Calculated properties

Q: What does rev-vdW-DF2 give for interstitial F in the subsurface of Al/Ru-terminated RuAl(110) (the most weakly bound atom of an adsorbed layer of 10.5 F atoms/nm² (8 per cell), with the others left on the surface, most stable site 2.15 to 4.3 Å deep) (remark: this method missed its lab check on pure metals; metastable, as a structure with a displaced host atom lies over 1 eV lower; reference state: metastable, as a structure with a displaced host atom lies over 1 eV lower)?
A: The energy with respect to surface-adsorbed F is 3.30 eV.

Q: What does r2SCAN with semicore states give for an O atom (bonded to 1 In, 1 Ga and 2 Zn at 1.87 to 2.18 Å) in a-InGaZnO (In:Ga:Zn = 1:1:2) (defect-free, quenched sample 7) (remark: such values missed their lab check; a learned potential made the glass)?
A: The ¹⁷O quadrupole coupling constant (C_Q) is -3.05 MHz.

Task: estimate the HSE06 at r2SCAN's lattice result for the Si_Hf-N_O complex in ordered Hf₀.₅Zr₀.₅O₂ (Pc) (polar orthorhombic phase, Hf and Zr in alternate (001) planes, charge +2, at a 4-fold site of O, C1 symmetry, local vibrational mode: the 2nd highest of 4) (remark: its lab check passed, but had no case like this).
Answer: ω_harm 927 cm⁻¹

Task: estimate the binary-encounter-Bethe (BEB) theory on Hartree-Fock orbitals with an ωB97M-V threshold result for gaseous Se(tBu)2 (name: bis(tert-butyl)selenium) (remark: not checked against measurements).
Answer: electron energy at the ionization cross section maximum 71 eV

Q: What does RPBE//r2SCAN+rVV10 give for the reaction N(surface) + 3 HF(g) → 3 F(surface) + NH3(g) on AlN(101̄0) terminated by one F per top Al and one H per top N, with 2.2 N/nm² substituted by 3 F apiece (0.93 nm² cell) (remark: not checked against measurements; a rebuilt layer, which a real surface needn't reach)?
A: The coverage-averaged reaction energy, 0 → this coverage is -2.19 eV and the average reaction energy from 1.1 per nm² to this coverage is -2.55 eV.

Q: What does r2SCAN with semicore states give for a Zn atom (bonded to 5 O at 2.09 to 2.27 Å) in amorphous ternary oxide containing indium and zinc in a mole ratio of 1 to 2 (defect-free, quenched sample 5) (remark: such values missed their lab check; a learned potential made the glass)?
A: The zinc-67 quadrupolar coupling C_Q is 20.7 MHz.

Q: What does PBEsol on HSE06 geometries give for Ti on Hf's site next to interstitial O in HfO2 (Pca21) (charge +1, spin 1/2, about C1 symmetry, nucleus: O with 1 O at 1.31 Å, 1 Ti at 2.16 Å and 1 Hf at 2.22 Å, part of the defect and with the most spin) (remark: this charge is never the stable one; the electron may be partly the host's own; the sign means little, as η is near 1)?
A: The ¹⁷O quadrupole coupling constant is -12.5 MHz.

Task: estimate the PBE0-D3(BJ)//ωB97X-D3(BJ) result for O⁻ loss from gaseous MoO₂Cl₂(thf) upon electron attachment to leave MoOCl₂(thf) (thf: tetrahydrofuran) (remark: not checked against measurements; a ground state's spin is unsure).
Answer: thermochemical threshold Eth(0 K) 4.02 eV

Task: estimate the binary-encounter-Bethe (BEB) theory on G0W0 levels//ωB97X-D3(BJ) result for gaseous GaHI (name: hydridoiodogallium) (remark: not checked against measurements).
Answer: electron-impact TICS at 70 eV 9.48 Å², electron-impact TICS at 100 eV 8.75 Å², electron-impact TICS at 200 eV 6.60 Å², electron-impact TICS at 500 eV 3.88 Å² and electron-impact TICS at 1000 eV 2.40 Å²

Q: What does PBEsol on rescaled r2SCAN geometries give for a freestanding 1.17 nm (111) film of HfN (Fm3̄m) (9 atomic layers, both faces Hf-terminated) (remark: functionals differ widely on its moments; another spin state competes)?
A: The g(EF), electronic density of states per atom at the Fermi level is 0.787 states/(eV atom).

Q: What does DFT (PBEsol) give for rhenium volume diffusion in crystalline fcc rhodium (remark: the same calculation in r2SCAN missed its lab check)?
A: The substitutional Re energy relative to the most stable Re site there is 0.00 eV.

Q: What does r2SCAN+rVV10 on rescaled rev-vdW-DF2 geometries give for outward migration of nitrogen at the Si/Ti-terminated (210) surface of TiSi (axes b < c < a, 1.0 N atoms/nm², from its most stable site up to 2.15 Å deep to that on the surface) (remark: not checked against measurements; a lower route may have been missed)?
A: The overall activation energy (no ZPE) is 0.78 eV.

Task: estimate the HISS + one-dimensional multiphonon theory with HSE06 coupling result for the V_O-Ag_Zn complex in zincite (ZnO) (net spin 1 μB at charge +2 and 0 μB at charge +1) (remark: such values missed their lab check badly, and real capture can be far faster).
Answer: σp (direct multiphonon, 300 K, q = +1) 1.6e-18 cm²

Q: What does binary-encounter-Bethe (BEB) theory on G0W0 levels//ωB97X-D3(BJ) give for gaseous 1,3-C4H6 (name: 1,3-butadiene) (remark: not checked against measurements)?
A: The ⟨σ_ion v⟩ for Maxwellian electrons at kT_e = 2 eV is 2.9e-16 m³/s, the ⟨σ_ion v⟩ for Maxwellian electrons at kT_e = 3 eV is 2.2e-15 m³/s, the ⟨σ_ion v⟩ for Maxwellian electrons at kT_e = 5 eV is 1.4e-14 m³/s and the ⟨σ_ion v⟩ for Maxwellian electrons at kT_e = 10 eV is 7.2e-14 m³/s.

Task: estimate the r2SCAN on HSE06 geometries result for a Co_Ge center in argutite (GeO₂) (charge 0, spin 1/2, about D2h symmetry, nucleus: O with 3 Ge at 1.88 to 1.91 Å, 3.92 Å from the atom with the most spin, mean of 8 alike).
Answer: ¹⁷O quadrupole coupling constant 7.83 MHz and net spin within the atom's Voronoi cell 0.003 electrons

Q: What does r2SCAN ΔSCF on r2SCAN+rVV10 geometries give for an F atom (in CF2; bonded to C; one of 2 alike) of reacted CF2 (turned into C2H3F2 (with CH3 from the slab, on Si)) on CH₃–Si(111) with 100% coverage of the atop sites (coverage 0.87 per nm²) (remark: not checked against measurements; other products may be lower)?
A: The F 1s binding energy shift relative to F bonded to C in gas-phase CF₂ is -4.97 eV, the ΔBE_initial(F 1s) vs. F bonded to C in CF₂(g) is -2.37 eV and the final-state relaxation contribution to the F 1s chemical shift from fluorine bonded to carbon in the free CF₂ molecule is -2.60 eV.